Calculated properties

Q: What does PBEsol give for fluorite-type AuGa₂?
A: The density of electronic states g(E) within roughly 0.2 eV on either side of the Fermi level is 0.308 states/eV per atom, the mean Fermi velocity ⟨vF⟩ is 11.17 10⁵ m/s, the GH is 18.73 GPa, the E_Hill is 52.41 GPa, the elastic stiffness coefficient c11 is 102.0 GPa and the elastic stiffness coefficient c12 is 79.03 GPa.